{"formula": "HgCu2SiTeS3", "sg": "Cm", "case": "(010) slab, CuS-terminated, with HgSiTeS beneath, from the bulk band edges", "xc": "r²SCAN", "ionization potential [eV]": 5.42}
{"formula": "SrGa2Si2O8", "sg": "P21/c", "case": "(010) surface, ending in O (out of 3 O) over GaSiO2, 2 O (out of 3 O) and O, from the bulk band edges", "xc": "HSE06", "ionization potential [eV]": 9.08}
{"formula": "MgNaAs", "sg": "P4/nmm", "case": "(100) slab, terminated by half a plane of MgNaAs, with MgNaAs beneath, from the bulk band edges", "xc": "r²SCAN", "ionization potential [eV]": 4.30}
{"formula": "Mn2BaP2", "sg": "I4/mmm", "case": "(103) slab, Mn-terminated, with P beneath, from the bulk band edges", "xc": "r²SCAN", "ionization potential [eV]": 3.47}
{"formula": "ZnCdSi2As4", "sg": "I-4", "case": "(001) slab, terminated by half a plane of As, with ZnSi beneath, from the bulk band edges", "xc": "r²SCAN", "ionization potential [eV]": 5.49}
{"formula": "SnBaO2", "sg": "P21/c", "case": "(100) slab, Sn-terminated, with O beneath, from the bulk band edges", "xc": "r²SCAN", "ionization potential [eV]": 4.27}
{"formula": "Au2BaS2", "sg": "I41/amd", "case": "(101) slab, terminated by half a plane of Au, with BaS beneath, from the bulk band edges", "xc": "r2SCAN+rVV10", "ionization potential [eV]": 4.51}
{"formula": "orthorhombic-I zirconia", "case": "(112) slab, O-terminated, with 2 O beneath, from the bulk band edges", "xc": "HSE06", "ionization potential [eV]": 7.78}
{"formula": "rocksalt barium oxide", "case": "(100) slab, BaO-terminated, with BaO beneath, from the bulk band edges", "xc": "HSE06", "ionization potential [eV]": 3.69, "experimental value": "BaO (Fm-3m): ionisation energy 5 eV (photoemission threshold)"}
{"formula": "Y4MgV3O12", "sg": "P-1", "case": "(001) surface, ending in 1.5 O (out of 2 O) over MgV, from the bulk band edges", "xc": "HSE06", "ionization potential [eV]": 4.94}
{"formula": "InFe4BaO7", "sg": "P21", "case": "(001) slab, O-terminated, with Fe, O and Fe beneath, from the bulk band edges", "xc": "r2SCAN+U", "ionization potential [eV]": 5.05}
{"formula": "MoNbCa2O6", "sg": "C2/m", "case": "(11-1) slab, CaO-terminated, with CaO beneath, from the bulk band edges", "xc": "r2SCAN+U", "ionization potential [eV]": 3.10}
{"formula": "ZnCu2SiSe2S2", "sg": "Fmm2", "case": "(113) slab, Se-terminated, with Si beneath, from the bulk band edges", "xc": "HSE06", "ionization potential [eV]": 5.63}
{"formula": "hexagonal GST-147", "case": "(0001) slab, Te-terminated, with Sb, Te and Sb beneath, from the bulk band edges", "xc": "HSE06", "ionization potential [eV]": 4.68}
{"formula": "Mn2Ba2OSe2F2", "sg": "I4/mmm", "case": "(001) slab, terminated by half a plane of Se, with Ba beneath, from the bulk band edges", "xc": "HSE06", "ionization potential [eV]": 5.83}
{"formula": "SrGd2O4", "sg": "Pnma", "case": "(001) surface, ending in O over O and Sr, from the bulk band edges", "xc": "r²SCAN", "ionization potential [eV]": 5.46}